First-principles data

| compound | symmetry | case | theory | remark | magnetization M [μ_B/atom] |
|---|---|---|---|---|---|
| FeSnPb$_2$O$_6$ | R3 | - | rev-vdW-DF2 | - | 0.2 |
| CaIrO$_3$ (calcium iridate) | R-3 | (0001) face, 4.8 Å thick | GGA-PBEsol | - | 0.2 |
| CoNiAl6 | R3m | - | r2SCAN meta-GGA | - | 0.3 |
| Co2Pt2NiAl | C2/m | (010) surface, 5.5 Å film | HSE06 hybrid DFT | doubtful: the cells may be in different spin or electronic states, so their differences needn't come from the stated change | 0.9 |
| Co2BiO6 | P-31m | (11-20) surface, 4.9 Å film | HISS | - | 0.3 |
| CaMnIrGe$_2$ | I-4m2 | - | PBEsol+SOC | - | 0.5 |
| CaFeSn$_3$(100) | I4mm | 4.7 Å thick | SCAN+rVV10 | - | 0.5 |
| Sc3Ti3Zn7 | R3m | - | HSE06 hybrid DFT | - | 0.5 |
| Fe$_3$GaAl | R-3m | - | r2SCAN meta-GGA | - | 1.3 |
| CrSeBr (chromium selenide bromide) | Pmmn | two-dimensional structure, 1-layer slab | r²SCAN+rVV10 | - | 1.0 |
| PdCoGe | P4/nmm | - | DFT-LDA | - | 0.2 |
| Fe$_4$Pd$_4$Ni$_5$(100) | I4/m | 14.0 Å thick | r2SCAN meta-GGA | - | 1.3 |